First-principles data

NbW3C4 (Imm2), (100) face, 7.4 Å film by LDA -> density of states within about 0.2 eV of the Fermi energy 0.579 states/eV per atom
WMo2ReS8 (Pmm2), neutral point defect H_i, 24-atom cell by vdW-DF-C09 -> density of states within about 0.4 eV of the Fermi energy 0.312 states/eV per atom
SnPbSe2 (P4/mmm) by WC (remark: doubtful: it includes the strain energy of another functional's geometry) -> enthalpy of mixing ΔH_mix from the Fm-3m end members SnSe and PbSe 5.402 meV per atom
magnesium titanate (C2/m), (001) face, 12.7 Å film by PBE -> IP 6.64 eV
Ga2Ge2O7 (C2/c), (001) face, 4.6 Å film by LDA (remark: doubtful: it includes the strain energy of another functional's geometry) -> γ_surf 1.21 J/m²
hcp lanthanum, (10-10) face, 6.3 Å film by PBEsol -> mean nearest-neighbour distance 3.534 Å, film thickness (nucleus to nucleus) 3.865 Å, minimum atomic pair distance r_min 3.534 Å
TiTaCN (R3m) by r2SCAN -> V/N 10.4 Å³/atom
ordered Ge0.75Si0.25 (Cm) by r2SCAN -> formation energy per atom 0.03 eV atom⁻¹
VZn3 (Pm-3m), point defect Al_Zn, 1 in 24 by r2SCAN -> ΔE_sub -0.58 eV
WTiO4 (I-4m2), (100) surface, 5.8 Å film by PBE -> theoretical band gap 0.00 eV
Cs2PtC2 (P-3m1), (11-20) face, 5.8 Å film by HSE06@PBE -> theoretical band gap 1.23 eV
ordered MgTe0.5Se0.5 (P-4m2) by PBEsol -> a-axis lattice constant 4.383 Å, cell length c 6.161 Å, density 3.581 g/cm^3, mean nearest-neighbour distance 2.642 Å, mean separation ⟨d⟩ between tellurium and its 4 closest neighbors 2.759 Å